Simulation summary

Formula; Space group; Method; Remark; Result
trigonal Na6Sr18PbRu5O36; P-3, No. 147; DFT (r2SCAN); the magnetic order is undecided; total magnetic moment per atom 0.21 μB per atom
orthorhombic La3Bi2Te; Immm, No. 71; r2SCAN+rVV10; -; "mass per unit volume 7.51 g/cc; energy relative to competing phases -1 meV per atom; atomization energy per atom 4.89 eV/atom; DOS(EF) 0.36 per eV per atom"